Computed values

r2SCAN+rVV10 predicts that the etch step (*Ge)(*GeH)2GeH + MeOH(g) → (*Ge)(*GeH)2Ge(OCH3) + H2(g) (MeOH replacing H) on Ge(110) surface with each topmost Ge atom bonded to one H atom (computational cell spanning 1.36 nm² in the surface plane) has a d(Ge–O) of the new bond in the product of 1.81 angstrom.
r2SCAN+rVV10 gives the etch step (*Ge)2(*SiH)GeH + H2O2(g) → (*Ge)2GeH(OH) + *SiH(OH) (H2O2 breaking the Ge-Si dimer bond) on H-terminated Si0.5Ge0.5(100)-(2×1) surface with one H per dimer atom (simulation cell with a 1.22 nm² cross-section parallel to the surface) (remark: one random arrangement of the alloy) a bond length of the newly formed Ge–O bond in the product state of 1.83 angstrom and a bond length of the newly formed Si–O bond in the product state of 1.63 angstrom.